Computed values

Nb_Si defect 5.0 Å beneath the Ni/Si-terminated (010) surface of NiSi, crystal axes b, a, c in order of increasing length
functional: rev-vdW-DF2
vertical offset of Nb above the highest atoms of the clean substrate: -4.80 Å
Nb offset from the lattice site: 0.37 Å
shortest d(Nb–Ni): 2.41 Å
shortest d(Nb–Si): 2.74 Å
Bader net atomic charge Q(Nb): 1.16 e
max. host atom displacement: 0.46 Å

Nb substituting for one Ru atom at a depth of 2.3 Å in Ru(10-11)
functional: rev-vdW-DF2
vertical offset of Nb above the highest atoms of the clean substrate: -2.23 Å
Nb offset from the lattice site: 0.05 Å
shortest d(Nb–Ru): 2.55 Å
Bader net atomic charge Q(Nb): 1.23 e
max. host atom displacement: 0.08 Å